{"compound": "NiRhIr2", "space_group": "P4/nmm", "method": "DFT-r2SCAN", "remark": "the magnetic order is undecided", "largest site-resolved magnetic moment [μB]": 0.75, "saturation magnetization [T]": 0.29, "magnitude of the spin polarization at the Fermi level [%]": 15, "lowest energy among non-FM spin configurations, referenced to FM [meV per magnetic atom]": 4}
{"compound": "Sc5CO4 (100)", "space_group": "I4/m, No. 87", "method": "DFT-r2SCAN", "surface energy γ [J/m²]": 1.55}